Computed values

compound  method  remark  result
Ga2AsP(001) contacted by Tm  DFT (r2SCAN)  -  interface energy -3.86 J m-2
largely disordered MgSc/a-HfO2, interfacial oxygen 4.5 nm⁻²  r2SCAN with HSE06 band edges  a learned potential made the glass; doubtful  hole injection barrier 4.671 eV
crystalline Ta3NbN4/a-ZrO2, interfacial oxygen 4.5 nm⁻²  DFT (r2SCAN)  a learned potential made the glass  work function of the separated electrode 6.398 eV
a-Mg0.5Si0.5O1.29N0.14/4H-SiC heterojunction  DFT (r2SCAN)  a learned potential made the glass  insulator mass density ρ 2.527 g/cm³; optical permittivity of the dielectric 2.503
P-4m2 CdZnTe2(112) [zincblende (110)] on I-42d AgAlTe2(110), fit 2  r2SCAN+rVV10 with dielectric-dependent hybrid r2SCAN band edges  not checked against measurements  hole barrier from CdZnTe2 into AgAlTe2 0.03 eV; electron barrier from AgAlTe2 into CdZnTe2 -0.45 eV
trigonal Te(10-10)/orthorhombic Sc2S3(001)  r2SCAN+rVV10 with HSE06 band edges  -  hole barrier from Te into Sc2S3 0.97 eV; electron barrier from Sc2S3 into Te -0.55 eV
Pnma NiSi(111) on Immm RbO(011)  r2SCAN+rVV10  this method failed a lab check: work of separation  work of separation 0.57 J m-2
trigonal BaMg2Bi2(0001)/cubic AlAs(110)  r2SCAN+rVV10 with HSE06 band edges  -  hole barrier from BaMg2Bi2 into AlAs 1.29 eV; electron barrier from AlAs into BaMg2Bi2 -0.12 eV
K(110)/LaGaO3(120)  r2SCAN+rVV10  this method failed its lab check  work of separation 0.80 J m-2; interfacial work of adhesion (bounded above by 2γ of the metal) 0.26 J m-2; wetting angle θ 0 °
4H SiC(11-20) on Cmcm InPO4(011)  r2SCAN+rVV10 with HSE06 band edges  -  hole barrier from SiC into InPO4 1.90 eV; electron barrier from InPO4 into SiC 0.52 eV
AlxGa1−xAs (x = 0.375)/In0.6875Al0.25Ga0.0625As interface, coherently strained to (110)-oriented AlAs0.6875Sb0.3125  HSE06 with spin–orbit coupling  -  electron barrier from Al0.375Ga0.625As into In0.6875Al0.25Ga0.0625As -0.180 eV; hole barrier from Al0.375Ga0.625As into In0.6875Al0.25Ga0.0625As -0.105 eV; computed bandgap of Al0.375Ga0.625As 1.229 eV; computed bandgap of In0.6875Al0.25Ga0.0625As 0.945 eV
Pnma NiSi(001) on P42/mnm CoF2(110)  r2SCAN+rVV10 with HSE06 band edges  this method failed a lab check: a barrier's change between two metals on one substrate  electron injection barrier 2.33 eV; hole injection barrier 2.63 eV